Simulation summary

1. bare NiSi(010), in the setting Pnma, whose b is the shortest axis, surface Ni atom (bonded to 4 Si, and to As of the adsorbate; 0.2 Å above the adsorbate-free surface's top heavy atom) beside intact adsorbed AsH3, coverage 0.89 per nm²: r2SCAN+rVV10 (remark: the thin slab distorts; the surface is metastable, as it has a lower form; at best metastable, as a reacted form is lower) Ni-Si bond length (min) 2.25 Å, maximum bond distance r_max(Ni–Si) 2.36 Å, Ni–As bond length to the adsorbate 2.33 Å